DFT results

When Ta(100) (Im-3m)/BaAgP(10-10) (P6₃/mmc) is calculated with r2SCAN+rVV10 (remark: this method failed a lab check: work of separation), the W_sep is 1.70 J/m^2.

We ran r2SCAN+rVV10 on Im-3m W(100) on P63/m Nb3Se4(10-10) and found that its W_sep is 2.66 J/m^2, its shortest distance across the interface is 2.45 Å and its work function difference (W minus Nb₃Se₄) is 0.726 eV.

We ran r2SCAN+rVV10 with HSE06 band edges on a film of LaNbO₄(010) (C2/c) on Cu₃NbS₄(110) (P-43m) and found that its valence band offset ΔE_v (positive if lower in Cu₃NbS₄) is -2.82 eV and its conduction band offset ΔE_c (positive if lower in Cu₃NbS₄) is -0.135 eV.

We ran r2SCAN+rVV10 on V₃B₂(100) (P4/mbm)/Nd₂O₂Te(103) (I4/mmm) (remark: this method failed a lab check: work of separation) and found that its W_sep is 1.91 J/m^2.